Q: What does DFT-HSE06 give for a N substitutional on O (NO) in Al2SiO5 glass (mean over sites, Fermi level at the valence band's top, against N2 molecules and O2 molecules) (remark: this method failed its lab check; a learned potential made the glass; HSE06 spreads holes too much in silica)?
A: The formation energy in charge state +1 is 3.85 eV, the formation energy in charge state 0 is 5.14 eV and the formation energy in charge state -1 is 7.56 eV.